First-principles data

Compound	Space group	System	measured	Theory	Result
Tl2CdTe4	I-4	-	-	r²SCAN+rVV10	elastic shear modulus 13 GPa; elastic modulus 34 GPa
cadmium iodide	P4_2/nmc	-	CdI2 (α): density = 5.67 g/cm³	r²SCAN+D4	mass density 4.87 g/cc
Y3InSe5	P2/m	(001) slab	-	r²SCAN+rVV10	surface energy σ 0.13 J m⁻²
BePtBr6	P-1	(100) slab	-	r2SCAN meta-GGA	IP 6.88 eV
Th2Fe2I	P6_3/mmc	-	-	r2SCAN meta-GGA	mean atomic volume 26.4 A^3/atom
Ta3Ru8Al5	Pm-3m	-	-	r2SCAN meta-GGA	net magnetic moment μ 0.00 μ_B/atom
NiCuIn3	P3m1	(01-11) surface, no spin	-	r²SCAN+rVV10	surface energy σ 1.12 J m⁻²
Pb3HgRu4O14	R-3m	neutral O vacancy defect (Vac_O)	-	DFT (PBEsol)	ΔM_tot per vacancy 0.00 Bohr magnetons